Compound  Space group  Method  Result
intermetallic Ca2Ag3AlSn4  P-4m2, no. 115  r2SCAN meta-GGA  states at the Fermi level per eV per atom of its element (Ca 3d) 0.16; states at the Fermi level per eV per atom of its element (Ag 4d) 0.046; states at the Fermi level per eV per atom of its element (Al 3p) 0.045; states at the Fermi level per eV per atom of its element (Sn 5s) 0.044; states at the Fermi level per eV per atom of its element (Sn 5p) 0.30
nickel gold telluride Ni3Au3Te8  R-3m, no. 166  r2SCAN+rVV10  states at the Fermi level per eV per atom of its element (Ni 3d) 0.62; states at the Fermi level per eV per atom of its element (Au 5d) 0.20; states at the Fermi level per eV per atom of its element (Te 5s) 0.029; states at the Fermi level per eV per atom of its element (Te 5p) 0.61
AcRuAsH  P4/nmm, no. 129  r2SCAN meta-GGA  states at the Fermi level per eV per atom of its element (Ac 6d) 0.73; states at the Fermi level per eV per atom of its element (Ac 5f) 0.12; states at the Fermi level per eV per atom of its element (Ru 4d) 0.59; states at the Fermi level per eV per atom of its element (As 4s) 0.021; states at the Fermi level per eV per atom of its element (As 4p) 0.19; states at the Fermi level per eV per atom of its element (H 1s) 0.022
intermetallic MgAu6Ga  P4/mmm, no. 123  r2SCAN meta-GGA  states at the Fermi level per eV per atom of its element (Au 5d) 0.11; states at the Fermi level per eV per atom of its element (Ga 4s) 0.19; states at the Fermi level per eV per atom of its element (Ga 4p) 0.59
tantalum telluride Ta2Te  P4/nmm, no. 129  r2SCAN+rVV10  states at the Fermi level per eV per atom of its element (Ta 5d) 0.97; states at the Fermi level per eV per atom of its element (Te 5s) 0.030; states at the Fermi level per eV per atom of its element (Te 5p) 0.29
intermetallic TiCr2  Fd-3m, no. 227  r2SCAN meta-GGA  states at the Fermi level per eV per atom of its element (Ti 3d) 0.30; states at the Fermi level per eV per atom of its element (Cr 3d) 0.47
intermetallic In5Pb3  P4/mmm, no. 123  r2SCAN meta-GGA  states at the Fermi level per eV per atom of its element (In 5s) 0.14; states at the Fermi level per eV per atom of its element (In 5p) 0.32; states at the Fermi level per eV per atom of its element (Pb 6s) 0.066; states at the Fermi level per eV per atom of its element (Pb 6p) 0.48
intermetallic Mg3Ir2PdIn3  P-62m, no. 189  r2SCAN meta-GGA  states at the Fermi level per eV per atom of its element (Ir 5d) 0.44; states at the Fermi level per eV per atom of its element (Pd 4d) 0.17; states at the Fermi level per eV per atom of its element (In 5s) 0.081; states at the Fermi level per eV per atom of its element (In 5p) 0.44
intermetallic VCo2Ni5  Fmm2, no. 42  r2SCAN meta-GGA  states at the Fermi level per eV per atom of its element (V 3d) 1.02; states at the Fermi level per eV per atom of its element (Co 3d) 1.03; states at the Fermi level per eV per atom of its element (Ni 3d) 0.86
intermetallic PtZnGa  Cm, no. 8  r2SCAN meta-GGA  states at the Fermi level per eV per atom of its element (Pt 5d) 0.22; states at the Fermi level per eV per atom of its element (Zn 3d) 0.013; states at the Fermi level per eV per atom of its element (Ga 4s) 0.092; states at the Fermi level per eV per atom of its element (Ga 4p) 0.49
L12 Mn3Ge  Pm-3m  r2SCAN meta-GGA  states at the Fermi level per eV per atom of its element (Mn 3d) 0.57; states at the Fermi level per eV per atom of its element (Ge 4s) 0.019; states at the Fermi level per eV per atom of its element (Ge 4p) 0.17
nickel aluminum silicide Ni2AlSi3  C2221, no. 20  r2SCAN meta-GGA  states at the Fermi level per eV per atom of its element (Ni 3d) 0.14; states at the Fermi level per eV per atom of its element (Al 3p) 0.11; states at the Fermi level per eV per atom of its element (Si 3p) 0.14
scandium tin silicide Sc6SnSi2  Immm, no. 71  r2SCAN meta-GGA  states at the Fermi level per eV per atom of its element (Sc 3d) 0.80; states at the Fermi level per eV per atom of its element (Sn 5s) 0.010; states at the Fermi level per eV per atom of its element (Sn 5p) 0.12; states at the Fermi level per eV per atom of its element (Si 3p) 0.12
yttrium cobalt phosphide Y2CoP  Amm2, no. 38  r2SCAN meta-GGA  states at the Fermi level per eV per atom of its element (Y 4d) 0.55; states at the Fermi level per eV per atom of its element (Co 3d) 0.53; states at the Fermi level per eV per atom of its element (P 3p) 0.074
Cu3Au-type PdAu3  -  r2SCAN meta-GGA  states at the Fermi level per eV per atom of its element (Pd 4d) 0.23; states at the Fermi level per eV per atom of its element (Au 5d) 0.13
intermetallic Mg5ZnGa2  P63/mmc, no. 194  r2SCAN meta-GGA  states at the Fermi level per eV per atom of its element (Zn 3d) 0.012; states at the Fermi level per eV per atom of its element (Ga 4s) 0.038; states at the Fermi level per eV per atom of its element (Ga 4p) 0.39
intermetallic HoPdGa2  Cmcm, no. 63  r2SCAN meta-GGA  states at the Fermi level per eV per atom of its element (Ho 5d) 0.63; states at the Fermi level per eV per atom of its element (Pd 4d) 0.17; states at the Fermi level per eV per atom of its element (Ga 4s) 0.029; states at the Fermi level per eV per atom of its element (Ga 4p) 0.27
intermetallic Sc3Mg7  C2/m, no. 12  r2SCAN meta-GGA  states at the Fermi level per eV per atom of its element (Sc 3d) 1.52
intermetallic La5Rh2Sn  I4/mcm, no. 140  r2SCAN meta-GGA  states at the Fermi level per eV per atom of its element (La 5d) 0.87; states at the Fermi level per eV per atom of its element (La 4f) 0.082; states at the Fermi level per eV per atom of its element (Rh 4d) 0.25; states at the Fermi level per eV per atom of its element (Sn 5s) 0.024; states at the Fermi level per eV per atom of its element (Sn 5p) 0.31
intermetallic K3Hg4  Immm, no. 71  r2SCAN meta-GGA  states at the Fermi level per eV per atom of its element (Hg 5d) 0.005
intermetallic ScAg4In  P6/mmm, no. 191  r2SCAN meta-GGA  states at the Fermi level per eV per atom of its element (Sc 3d) 1.53; states at the Fermi level per eV per atom of its element (Ag 4d) 0.069; states at the Fermi level per eV per atom of its element (In 5s) 0.043; states at the Fermi level per eV per atom of its element (In 5p) 0.71
intermetallic Sc3Rh5  Cmmm, no. 65  r2SCAN meta-GGA  states at the Fermi level per eV per atom of its element (Sc 3d) 0.32; states at the Fermi level per eV per atom of its element (Rh 4d) 0.78
NbCoRhCu  F-43m  r2SCAN meta-GGA  states at the Fermi level per eV per atom of its element (Nb 4d) 0.42; states at the Fermi level per eV per atom of its element (Co 3d) 0.34; states at the Fermi level per eV per atom of its element (Rh 4d) 0.23; states at the Fermi level per eV per atom of its element (Cu 3d) 0.10
intermetallic La3NiAl3Sn2  P-62m, no. 189  r2SCAN meta-GGA  states at the Fermi level per eV per atom of its element (La 5d) 0.74; states at the Fermi level per eV per atom of its element (La 4f) 0.077; states at the Fermi level per eV per atom of its element (Ni 3d) 0.97; states at the Fermi level per eV per atom of its element (Al 3p) 0.32; states at the Fermi level per eV per atom of its element (Sn 5s) 0.025; states at the Fermi level per eV per atom of its element (Sn 5p) 0.30
lanthanum iridium silicide LaIr2Si2  P4/nmm, no. 129  r2SCAN meta-GGA  states at the Fermi level per eV per atom of its element (La 5d) 0.68; states at the Fermi level per eV per atom of its element (La 4f) 0.093; states at the Fermi level per eV per atom of its element (Ir 5d) 0.43; states at the Fermi level per eV per atom of its element (Si 3p) 0.38
mercury bromide Hg4Br  C2/m, no. 12  r2SCAN+rVV10  states at the Fermi level per eV per atom of its element (Hg 5d) 0.011; states at the Fermi level per eV per atom of its element (Br 4p) 0.10
intermetallic TiPd3Sn  Cmcm, no. 63  r2SCAN meta-GGA  states at the Fermi level per eV per atom of its element (Ti 3d) 0.92; states at the Fermi level per eV per atom of its element (Pd 4d) 0.16; states at the Fermi level per eV per atom of its element (Sn 5s) 0.020; states at the Fermi level per eV per atom of its element (Sn 5p) 0.29
intermetallic CrCo4Ga3  P4/mmm, no. 123  r2SCAN meta-GGA  states at the Fermi level per eV per atom of its element (Cr 3d) 1.22; states at the Fermi level per eV per atom of its element (Co 3d) 0.41; states at the Fermi level per eV per atom of its element (Ga 4s) 0.011; states at the Fermi level per eV per atom of its element (Ga 4p) 0.13
Cr2PaSe6  C2/m  r2SCAN+rVV10  states at the Fermi level per eV per atom of its element (Cr 3d) 0.33; states at the Fermi level per eV per atom of its element (Pa 6d) 0.071; states at the Fermi level per eV per atom of its element (Pa 5f) 0.25; states at the Fermi level per eV per atom of its element (Se 4p) 0.32
intermetallic Sr3Zn3Ga  C2/m, no. 12  r2SCAN meta-GGA  states at the Fermi level per eV per atom of its element (Sr 4d) 0.82; states at the Fermi level per eV per atom of its element (Zn 3d) 0.008; states at the Fermi level per eV per atom of its element (Ga 4s) 0.024; states at the Fermi level per eV per atom of its element (Ga 4p) 0.68
Ni5Ir  P-62m  r2SCAN meta-GGA  states at the Fermi level per eV per atom of its element (Ni 3d) 1.18; states at the Fermi level per eV per atom of its element (Ir 5d) 0.67
rubidium rhenium chloride RbReCl6  R-3, no. 148  r2SCAN+rVV10  states at the Fermi level per eV per atom of its element (Re 5d) 1.65; states at the Fermi level per eV per atom of its element (Cl 3p) 0.27